## NbTa2 (space group I4/mmm)
r²SCAN, for the best-conducting or the mean polarisation results
lowest plasmon energy for the most conductive or the average polarisation: 13.82 eV